First-principles data

Sc<sub>4</sub>Fe<sub>4</sub>Ge<sub>7</sub> (I4/mmm) | PBEsol+DMFT at 600 K with a fixed double counting, paramagnetic | paramagnet's gap by DMFT 0.0 eV | mass enhancement by DMFT 2.08 | electronic heat capacity coefficient γ by DMFT, per formula unit 98.8 mJ/(mol K²) | largest instantaneous local moment along one axis by DMFT 1.95 μB | paramagnet's largest lasting local moment along one axis by DMFT 0.92 μB